Computed values

At the r²SCAN+rVV10 level, a SrTe(100)/SnO₂(110) stack, coincidence cell 2 shows a work of separation W_sep of 0.857 J m⁻², a shortest interatomic distance across the interface of 2.44 Å and an interface dipole barrier of -1.50 eV.

According to r²SCAN+rVV10, a Sr₃SnO(100)/triclinic HfZrO₄(001) [baddeleyite (001)] stack (remark: this method failed a lab check: work of separation) has a work of separation W_sep of 2.05 J m⁻².

According to r²SCAN+rVV10, I4/mmm XeF2(101) on F-43m TiPtGe(110) has a work of separation W_sep of 3.81 J m⁻², a shortest interatomic distance across the interface of 1.80 Å and an interface dipole barrier of 3.15 eV.

At the r²SCAN+rVV10 level, an Yb(111)/YF₃(101) stack (remark: this method failed a lab check: work of separation) shows a work of separation W_sep of 0.728 J m⁻².

At the r²SCAN+rVV10 level, the ε-TaN-structured TaN(101̄1)/Ni(001) interface shows a work of separation W_sep of 3.83 J m⁻², an interfacial work of adhesion (bounded above by 2γ of the metal) of 3.83 J m⁻², a Young contact angle θY of 71.6 ° and a metal–substrate distance of 1.41 Å.

At the r²SCAN+rVV10 level, a Mg₂Ge(111)/GaAs(111)B stack, coincidence cell 2 shows a work of separation W_sep of 1.16 J m⁻², a shortest interatomic distance across the interface of 2.60 Å and an interface dipole barrier of -1.78 eV.

According to r²SCAN+rVV10, a Pd₂Si(101̄0)/BeSe(110) stack (remark: this method failed a lab check: work of separation) has a work of separation W_sep of 0.793 J m⁻².

At the r²SCAN+rVV10 level, an Al(100)/AgGaS₂(110) stack, coincidence cell 4 (remark: this method failed a lab check: work of separation) shows a work of separation W_sep of 0.868 J m⁻².

At the r²SCAN+rVV10 level, a Pt₂Si(100)/CaMg₂Sb₂(0001) stack, coincidence cell 2 (remark: this method failed a lab check: work of separation) shows a work of separation W_sep of 1.69 J m⁻².

According to r²SCAN+rVV10, Pnna GeAsSe(001) on P63mc CdSe(11-20) has a work of separation W_sep of 0.225 J m⁻², a shortest interatomic distance across the interface of 3.48 Å and an interface dipole barrier of -0.0692 eV.

According to r²SCAN+rVV10, a TiGe₂(111)/AgI(110) stack (remark: this method failed a lab check: work of separation) has a work of separation W_sep of 0.498 J m⁻².

According to r²SCAN+rVV10, bilayer InSe (remark: this method failed a lab check: work of separation) has an ideal work of separation of 0.241 J m⁻².

At the r²SCAN+rVV10 level, the TaN-terminated tungsten carbide-structured TaN(101̄1)/Ag(001) interface shows a work of separation W_sep of 1.89 J m⁻², an interfacial work of adhesion (bounded above by 2γ of the metal) of 1.89 J m⁻², a Young contact angle θY of 62.5 ° and a metal–substrate distance of 2.33 Å.

At the r²SCAN+rVV10 level, Pm-3m CoAl(111) on Fm-3m ZrO2(111) (remark: this method failed a lab check: work of separation) shows a work of separation W_sep of 1.79 J m⁻².

At the r²SCAN+rVV10 level, a Ti₃Al(0001)/TiSi(110) stack shows a work of separation W_sep of 3.46 J m⁻², a shortest interatomic distance across the interface of 2.45 Å and a ΔΦ (Ti₃Al relative to TiSi) of 0.175 eV.

According to r²SCAN+rVV10, a CsS(101)/Bi₂Te₂Se(0001) stack has a work of separation W_sep of 0.207 J m⁻², a shortest interatomic distance across the interface of 3.81 Å and an interface dipole barrier of -1.57 eV.